{"compound": "Ag2TaNbO6", "space_group": "R3", "method": "HSE06", "calculated least direct gap [eV]": 3.39}
{"compound": "Sm5Mg14Bi5", "space_group": "P4/mmm", "method": "r2SCAN", "bulk modulus [GPa]": 47}
{"compound": "ZnMo2O4", "space_group": "Imma", "method": "r2SCAN+U", "volume [Å³ per atom]": 12.1}
{"compound": "wurtzite CdTe", "system": "temperature: 900, bands: hse06, carriers: electrons, doping: 19", "method": "phonons at Γ and the response to a field (r2SCAN)", "static permittivity, as AMSET was given it": 10.4, "polar phonon's effective energy [meV]": 20}